Q: What does r2SCAN give for the (112̄0) surface of 3R-LaCuO₂ (LaCuO₂-terminated, with LaCuO₂ beneath, from the bulk band edges)?
A: The electron affinity is 1.19 eV.

Task: estimate the HSE06 result for the (112̄0) surface of GaAlF₆ (space group R3̄) (terminated by 2 F, with F beneath, from the bulk band edges).
Answer: ionization potential 13.74 eV

Task: estimate the DD-RSH-CAM result for the Vac_P defect in InAlP₂ (space group P4̄m2).
Answer: transition level above valence band (+3/+1) 0.17 eV, transition level below conduction band (+3/+1) 2.21 eV, transition level above valence band (+1/0) 1.58 eV, transition level below conduction band (+1/0) 0.80 eV, transition level above valence band (0/-1) 1.90 eV and transition level below conduction band (0/-1) 0.48 eV

Task: estimate the r²SCAN+rVV10 result for the (110) surface of AgCr₂Te₄ (space group Fd3̄m) (terminated by a half layer of Te, with Cr beneath and, on the other side, terminated by a half layer of Te, with AgCrTe₂ beneath).
Answer: mean surface energy 0.76 J/m² and mean tensile surface stress averaged over directions 0.1 N/m

Q: What does r²SCAN+U give for the (101̄1) surface of Sr₄NiO₆ (space group R3̄c) (terminated by a half layer of Ni, with O beneath)?
A: The outer atoms move out from slab middle (Ni) is -0.26 Å.

Task: estimate the r2SCAN result for the (111̄) surface of Bi₅Fe₂O₁₂ (space group C2/m) (Bi-terminated, with 3 O beneath).
Answer: work function 4.81 eV

Task: estimate the r²SCAN+rVV10 result for the (110) surface of Te2SO7 (space group Pmn21) (ending in O over 2 O).
Answer: empty surface states below conduction bottom 0.22 eV and tensile surface stress averaged over directions 0.3 N/m

Task: estimate the r²SCAN+U result for the (011̄2) surface of MnPtF₆ (space group R3̄) (F-terminated, with 2 F beneath).
Answer: surface energy 0.42 J/m²

Q: What does r2SCAN give for the (010) surface of monoclinic RhBi₂ (Bi-terminated, with Rh beneath)?
A: The outer atoms move out from slab middle (Bi) is 0.01 Å.

Q: What does HSE06 give for the (110) surface of AgZn₂GaSe₄ (space group I4̄2m) (Se-terminated, with 2 Zn beneath, from the bulk band edges)?
A: The electron affinity is 4.44 eV.

Task: estimate the r2SCAN result for Li₂RuSnN (space group P4/mmm).
Answer: nearest neighbours (Ru–N) 1.90 Å, nearest neighbours (Li–N) 2.08 Å and nearest neighbours (Li–Sn) 2.82 Å

Task: estimate the r²SCAN with HSE06 band edges result for the O_F defect in ErMoO₄F (space group P2₁/c) (remark: 4f levels left out).
Answer: transition level above valence band (0/-1) 2.22 eV and transition level below conduction band (0/-1) 3.02 eV

Q: What does r²SCAN+rVV10 with HSE06 band edges give for the Cl_O defect in C₂H₅NaO₆P₂Zn (space group P2₁/c) (Wyckoff position 4e at (0.38, 0.54, 0.08), chemical potentials fixed by the host's decomposition products)?
A: The formation energy with Fermi level in mid gap is 1.63 eV.

Task: estimate the r²SCAN+rVV10 with HSE06 band edges result for the Sb_Se defect in BaSe₃ (space group P4̄2₁m) (growth environment most conducive to this defect, lattice site 2c (0, 0.5, 0.17)).
Answer: formation energy with Fermi level in mid gap 1.15 eV

Q: What does r²SCAN+U give for the (011̄5) surface of Ca₄MnF₁₀ (space group R3̄m) (terminated by 5 F, with Ca₄Mn beneath)?
A: The filled surface states above valence top is 0.13 eV and the tensile surface stress averaged over directions is 1.8 N/m.

Task: estimate the r²SCAN with HSE06 band edges result for the Vac_Cu defect in Cu₂ZnGeSe₂S₂ (space group Pmn2₁).
Answer: transition level above valence band (0/-1) 0.06 eV and transition level below conduction band (0/-1) 1.40 eV

Task: estimate the r²SCAN+rVV10 result for the (001) surface of Ge₄SeS₃ (space group P1̄) (terminated by 2 Ge, with SeS beneath, from the bulk band edges).
Answer: ionization potential 4.93 eV

Task: estimate the HSE06 result for Cuᵢ-N_O in baddeleyite-type HfO₂.
Answer: metastable transition level above valence band (+4/+3) 1.24 eV, metastable transition level below conduction band (+4/+3) 4.45 eV, metastable transition level above valence band (+3/+2) 1.01 eV, metastable transition level below conduction band (+3/+2) 4.68 eV, metastable transition level above valence band (0/-1) 5.49 eV and metastable transition level below conduction band (0/-1) 0.19 eV

Task: estimate the r²SCAN+rVV10 with HSE06 band edges result for the Va_V defect in Ag₃VSe₃S (space group R3m) (in the growth regime where the defect forms most readily).
Answer: formation energy with Fermi level at valence band top (charge +1) 1.57 eV, formation energy with Fermi level at valence band top (charge 0) 2.17 eV, formation energy with Fermi level at valence band top (charge -1) 2.46 eV, formation energy with Fermi level at valence band top (charge -2) 3.52 eV, formation energy with Fermi level at valence band top (charge -4) 5.75 eV and formation energy with Fermi level at valence band top (charge -5) 7.45 eV

Q: What does r2SCAN give for a neutral Y vacancy in YCo4B (space group P6/mmm) (site 1a at 0 0 0, Y-rich)?
A: The unrelaxed formation energy is 4.15 eV and the change of net moment is 1.4 μB.

Task: estimate the r2SCAN result for the (001) surface of MnFe₃Si₈ (space group P4/mmm) (Si-terminated, with Fe, Si, Si, Fe, Si, Si and Mn beneath).
Answer: work function 5.61 eV

Q: What does r²SCAN+rVV10 give for FeSn₂(CN)₆ (space group P3̄)?
A: The layer ionisation energy is 5.72 eV, the layer electron affinity is 1.54 eV, the layer thickness between outermost nuclei is 5.98 Å, the layer strain when freed is 2.7 %, the layer spacing in the crystal is 5.22 Å and the shortest contact between layers is 3.07 Å.

Task: estimate the r²SCAN+U result for the (010) surface of Sr₂MnWO₆ (space group P2₁/c) (O-terminated, with O beneath).
Answer: outer atoms move out from slab middle (O) -0.20 Å

Task: estimate the HSE06 result for the Vac_Ge defect in BaCu₂GeS₄ (space group P3₁21) (remark: further charges may be stable).
Answer: transition level above valence band (-2/-4) 2.30 eV and transition level below conduction band (-2/-4) 0.09 eV

Q: What does HSE06 give for the (100) surface of Fe(SeO3)F (space group P21/c) (ending in O over Se, from the bulk band edges)?
A: The electron affinity is 5.35 eV.

Task: estimate the HSE06 result for the (0001) surface of BaPdWO₆ (space group P312) (terminated by a half layer of Ba, with 3 O beneath, from the bulk band edges).
Answer: electron affinity 1.60 eV

Task: estimate the r²SCAN with HSE06 band edges result for the Vac_Zn defect in ZnRhF₅ (space group C2/c) (remark: further charges may be stable).
Answer: transition level above valence band (-1/-2) 1.97 eV and transition level below conduction band (-1/-2) 1.26 eV

Task: estimate the r²SCAN+rVV10 with HSE06 band edges result for Se vacancy in MgPSeS2 (space group C2/m) (remark: further charges may be stable).
Answer: transition level above valence band (+1/0) 0.38 eV and transition level below conduction band (+1/0) 3.06 eV

Task: estimate the r²SCAN+rVV10 result for a neutral Te vacancy in Sn5Te7 (space group P-3m1) (site 2d at 1/3 2/3 0.65, Te-rich).
Answer: formation energy 1.07 eV

Q: What does r²SCAN+rVV10 with HSE06 band edges give for the Vac_Mg defect in Mg₃ZnSe₄ (space group P4̄3m) (in the growth regime where the defect forms most readily) (remark: further charges may be stable)?
A: The formation energy with Fermi level in mid gap is 1.68 eV.

Q: What does r²SCAN with HSE06 band edges give for the Sc_Zr defect in baddeleyite (ZrO₂) (in the growth regime where the defect forms most readily)?
A: The formation energy with Fermi level at valence band top (charge -1) is 2.57 eV.

Q: What does r2SCAN give for a neutral Y vacancy in Y3SnC (space group Pm-3m) (Y-rich)?
A: The unrelaxed formation energy is 2.84 eV.